DFT results

PBEsol on r²SCAN geometries run on hexagonal TaN [P-62m, #189], Cd interstitial migration (remark: not checked against measurements; may not be converged with the cell's size) finished: solution energy at the highest saddle point, relative to bulk Cd = 13.82 eV